r2SCAN+U with independent particles and r2SCAN+U's gap, at long wavelengths run on α-Fe2O3 in R-3c, gap: own, wavelength: 193, thickness: 500 finished: zero-frequency IPA refractive index n(0) = 2.53, long-wavelength birefringence in the independent-particle approximation = 0.152 [lab value: refractive index 2.988 (hematite), size of the birefringence 0.28 (hematite, at 589 nm, uniaxial negative)]
r2SCAN with independent particles and HSE06's gap, at long wavelengths run on TiO2 in Pbcn, gap: HSE06, wavelength: 589, thickness: 500 finished: zero-frequency IPA refractive index n(0) = 2.43, long-wavelength birefringence in the independent-particle approximation = 0.102 [lab value: TiO2 (anatase, I41/amd): refractive index 2.6 (at 589 nm, single value); TiO2 (rutile, P42/mnm): size of the birefringence 0.285]
r2SCAN+rVV10 with independent particles and HSE06's gap, at long wavelengths run on MnZnAl3Sb3Te2 in R3m, gap: HSE06, wavelength: 248, thickness: 500 finished: zero-frequency IPA refractive index n(0) = 2.97, long-wavelength birefringence in the independent-particle approximation = 0.054
r2SCAN with independent particles and HSE06's gap, at long wavelengths run on CaO2 in C2/c, gap: HSE06, wavelength: 589, thickness: 500 finished: zero-frequency IPA refractive index n(0) = 1.75, long-wavelength birefringence in the independent-particle approximation = 0.195 [lab value: CaO2 (tetragonal, I4/mmm): refractive index 1.895 (at 589 nm)]
r2SCAN with independent particles and HSE06's gap, at long wavelengths run on NaAsP2O7 in P1, gap: HSE06, wavelength: 589, thickness: 500 finished: zero-frequency IPA refractive index n(0) = 1.71, long-wavelength birefringence in the independent-particle approximation = 0.040
r2SCAN with independent particles and HSE06's gap, at long wavelengths run on CuAlGeSiAs4 in I-4, gap: HSE06, wavelength: 193, thickness: 500 finished: zero-frequency IPA refractive index n(0) = 3.47, long-wavelength birefringence in the independent-particle approximation = 0.012
r2SCAN+U with independent particles and HSE06's gap, at long wavelengths run on Ni5Ti3O12 in R3, gap: HSE06, wavelength: 589, thickness: 200 finished: zero-frequency IPA refractive index n(0) = 2.61, long-wavelength birefringence in the independent-particle approximation = 0.167
r2SCAN with independent particles and HSE06's gap, at long wavelengths run on Li2MgSiTe4 in I-4, gap: HSE06, wavelength: 248, thickness: 500 finished: zero-frequency IPA refractive index n(0) = 2.37, long-wavelength birefringence in the independent-particle approximation = 0.021
r2SCAN with independent particles and HSE06's gap, at long wavelengths run on Li2C2O4 in P2_1/c, gap: HSE06, wavelength: 589, thickness: 500 finished: zero-frequency IPA refractive index n(0) = 1.64, long-wavelength birefringence in the independent-particle approximation = 0.213
r2SCAN+U+rVV10 with independent particles and r2SCAN+U+rVV10's gap, at long wavelengths run on TaVO4 in I4_1md, gap: own, wavelength: 633, thickness: 200 finished: zero-frequency IPA refractive index n(0) = 2.47, long-wavelength birefringence in the independent-particle approximation = 0.001
r2SCAN with independent particles and HSE06's gap, at long wavelengths run on CaIn2O4 in Fd-3m, gap: HSE06, wavelength: 589, thickness: 500 finished: zero-frequency IPA refractive index n(0) = 1.88, long-wavelength birefringence in the independent-particle approximation = 0.000
r2SCAN with independent particles and HSE06's gap, at long wavelengths run on Bi8SiF6 in C2/c, gap: HSE06, wavelength: 193, thickness: 500 finished: zero-frequency IPA refractive index n(0) = 3.62, long-wavelength birefringence in the independent-particle approximation = 0.160
r2SCAN with independent particles and HSE06's gap, at long wavelengths run on Pb2HfTiO6 in P2_1/c, gap: HSE06, wavelength: 532, thickness: 500 finished: zero-frequency IPA refractive index n(0) = 2.41, long-wavelength birefringence in the independent-particle approximation = 0.033
r2SCAN with independent particles and HSE06's gap, at long wavelengths run on Dy6ZnTiO12 in Cm, gap: HSE06, wavelength: 589, thickness: 500 finished: zero-frequency IPA refractive index n(0) = 1.95, long-wavelength birefringence in the independent-particle approximation = 0.033
r2SCAN+U with independent particles and G0W0's gap, at long wavelengths run on MoO3 in R3c, gap: G0W0, wavelength: 193, thickness: 500 finished: zero-frequency IPA refractive index n(0) = 2.30, long-wavelength birefringence in the independent-particle approximation = 0.288 [lab value: MoO3 (Pnma): refractive index 2.3]
r2SCAN with independent particles and G0W0's gap, at long wavelengths run on GeSi2O6 in C2, gap: G0W0, wavelength: 589, thickness: 500 finished: zero-frequency IPA refractive index n(0) = 1.52, long-wavelength birefringence in the independent-particle approximation = 0.008
r2SCAN with independent particles and HSE06's gap, at long wavelengths run on ZnBe4(CN2)5 in I-4, gap: HSE06, wavelength: 355, thickness: 500 finished: zero-frequency IPA refractive index n(0) = 1.92, long-wavelength birefringence in the independent-particle approximation = 0.735
r2SCAN with independent particles and HSE06's gap, at long wavelengths run on Mg2Ti3O8 in Pmn2_1, gap: HSE06, wavelength: 589, thickness: 500 finished: zero-frequency IPA refractive index n(0) = 2.08, long-wavelength birefringence in the independent-particle approximation = 0.190
r2SCAN with independent particles and HSE06's gap, at long wavelengths run on Zn8Si18O41(BO3)2 in C2, gap: HSE06, wavelength: 355, thickness: 500 finished: zero-frequency IPA refractive index n(0) = 1.52, long-wavelength birefringence in the independent-particle approximation = 0.011
r2SCAN+U with independent particles and HSE06's gap, at long wavelengths run on Nb2V4O9 in P-3c1, gap: HSE06, wavelength: 633, thickness: 200 finished: zero-frequency IPA refractive index n(0) = 3.11, long-wavelength birefringence in the independent-particle approximation = 0.293
r2SCAN+U with independent particles and r2SCAN+U's gap, at long wavelengths run on CuO in P-1, gap: own, wavelength: 589, thickness: 30 finished: zero-frequency IPA refractive index n(0) = 2.74, long-wavelength birefringence in the independent-particle approximation = 0.502 [lab value: CuO (C2/c): refractive index 2.63 (at 589 nm, 298 K); CuO (tenorite, C2/c): size of the birefringence 0.54 (single crystal)]
r2SCAN with independent particles and G0W0's gap, at long wavelengths run on Sn13O24 in P4_2/m, gap: G0W0, wavelength: 589, thickness: 500 finished: zero-frequency IPA refractive index n(0) = 2.05, long-wavelength birefringence in the independent-particle approximation = 0.148
r2SCAN with independent particles and PBE0's gap, at long wavelengths run on Sr2Br3F13 in P-1, gap: own, wavelength: 589, thickness: 500 finished: zero-frequency IPA refractive index n(0) = 1.49, long-wavelength birefringence in the independent-particle approximation = 0.255
r2SCAN with independent particles and HSE06's gap, at long wavelengths run on GeTe2Se2S6O18F6 in P-1, gap: HSE06, wavelength: 589, thickness: 500 finished: zero-frequency IPA refractive index n(0) = 1.82, long-wavelength birefringence in the independent-particle approximation = 0.413